Within TASK on r²SCAN+rVV10 geometries, 2H-MoTe2 (P63/mmc) with N on 1.56% of the Te sites (4.1×10²⁰ cm⁻³) (bulk layered crystal, periodic array of neutral dopants, at the undoped r2SCAN+rVV10 lattice, no spin-orbit coupling) (remark: not checked against measurements; its carriers are neither clearly free nor bound) is found to have an energy of the conduction valley at K relative to the band edge in the undoped host of 0.027 eV, a change on doping of the K conduction-band valley energy relative to EC of -0.080 eV and an energy of the K valence-band valley below the valence-band maximum in the undoped host of 0.040 eV.

MoS2 (2H polytype, P63/mmc) containing 5.8×10²⁰ V atoms per cm³ on 3.12% of its Mo lattice sites (layered bulk, neutral dopants in a periodic supercell, undoped r2SCAN+rVV10 lattice parameters, without SOC) was studied in LAK on r²SCAN+rVV10 geometries (remark: not checked against measurements), where its energy of the conduction valley at K relative to the band edge in the undoped host equals 0.038 eV and its change on doping of the K conduction-band valley energy relative to EC equals -0.016 eV.

MoS2 (2H polytype, P63/mmc) containing 7.7×10²⁰ Ti atoms per cm³ on 4.17% of its Mo lattice sites (layered bulk, neutral dopants in a periodic supercell, undoped r2SCAN+rVV10 lattice parameters, without SOC) was studied in r²SCAN on r²SCAN+rVV10 geometries (remark: not checked against measurements; its carriers just fill a band of the ordered array, and might be free in a random alloy), where its energy of the conduction valley at K relative to the band edge in the undoped host equals 0.064 eV and its change on doping of the K conduction-band valley energy relative to EC equals 0.008 eV.

Within r²SCAN on r²SCAN+rVV10 geometries, MoTe2 (2H polytype, P63/mmc) containing 5.4×10²⁰ Ti atoms per cm³ on 4.17% of its Mo lattice sites (bulk van der Waals crystal, ordered neutral dopants, lattice fixed at undoped-host r2SCAN+rVV10 values, mm2 (C2v) site, without spin-orbit coupling) (remark: not checked against measurements; another form is close in energy, and other methods may prefer it; its carriers are neither clearly free nor bound) is found to have an energy of the conduction valley at K relative to the band edge in the undoped host of 0.139 eV, a change on doping of the K conduction-band valley energy relative to EC of 0.014 eV and an energy of the K valence-band valley below the valence-band maximum in the undoped host of 0.071 eV.